First-principles data

ordered SiSe$_{1.5}$S$_{0.5}$ [No. 8] by r2SCAN+rVV10 => vibrational free energy (50 K) 43 meV/atom, vibrational free energy (100 K) 38 meV/atom, vibrational free energy (200 K) 19 meV/atom, vibrational free energy (298 K) -10 meV/atom, vibrational free energy (600 K) -137 meV/atom, vibrational free energy (1000 K) -364 meV/atom
CdIn4I6 [P4/mnc] by r2SCAN+rVV10 => vibrational free energy (50 K) 8 meV/atom, vibrational free energy (100 K) -5 meV/atom, vibrational free energy (200 K) -48 meV/atom, vibrational free energy (298 K) -103 meV/atom, vibrational free energy (600 K) -315 meV/atom, vibrational free energy (1000 K) -658 meV/atom
ZrSeS2 [P21/m] by r2SCAN+rVV10 => vibrational free energy (50 K) 39 meV/atom, vibrational free energy (100 K) 36 meV/atom, vibrational free energy (200 K) 21 meV/atom, vibrational free energy (298 K) -5 meV/atom, vibrational free energy (600 K) -125 meV/atom, vibrational free energy (1000 K) -342 meV/atom
selenium monochloride [No. 14] by r2SCAN+rVV10 => vibrational free energy (50 K) 24 meV/atom, vibrational free energy (100 K) 16 meV/atom, vibrational free energy (200 K) -12 meV/atom, vibrational free energy (298 K) -52 meV/atom, vibrational free energy (600 K) -216 meV/atom, vibrational free energy (1000 K) -493 meV/atom
La$_{6}$NbO$_{12}$ (lanthanum niobium oxide) [No. 148] by r²SCAN => vibrational free energy (50 K) 48 meV/atom, vibrational free energy (100 K) 45 meV/atom, vibrational free energy (200 K) 32 meV/atom, vibrational free energy (298 K) 10 meV/atom, vibrational free energy (600 K) -98 meV/atom, vibrational free energy (1000 K) -298 meV/atom
Mg30NiFeO32 [P4/mmm] by r2SCAN+U => vibrational free energy (50 K) 73 meV/atom, vibrational free energy (100 K) 73 meV/atom, vibrational free energy (200 K) 69 meV/atom, vibrational free energy (298 K) 58 meV/atom, vibrational free energy (600 K) -10 meV/atom, vibrational free energy (1000 K) -156 meV/atom
ScRhSi (scandium rhodium silicide) [No. 62] by r²SCAN => vibrational free energy (50 K) 42 meV/atom, vibrational free energy (100 K) 40 meV/atom, vibrational free energy (200 K) 27 meV/atom, vibrational free energy (298 K) 4 meV/atom, vibrational free energy (600 K) -106 meV/atom, vibrational free energy (1000 K) -312 meV/atom
L12-ordered IrMn$_{3}$ by r²SCAN => vibrational free energy (50 K) 33 meV/atom, vibrational free energy (100 K) 31 meV/atom, vibrational free energy (200 K) 14 meV/atom, vibrational free energy (298 K) -13 meV/atom, vibrational free energy (600 K) -138 meV/atom, vibrational free energy (1000 K) -364 meV/atom